| Crystal | System | Method | Remark | Adsorption energy of the intact molecule, negative when bound [eV] |
|---|---|---|---|---|
| pristine Ru(0001) | (cyclopentadienyl)tris(dimethylamido)hafnium adsorbed on a full inhibitor layer of benzotriazole (bound by benzotriazole → C6H5N3*; 1.9 per nm²), 1.57 nm² cell | r2SCAN+rVV10 | not checked against measurements | -1.18 |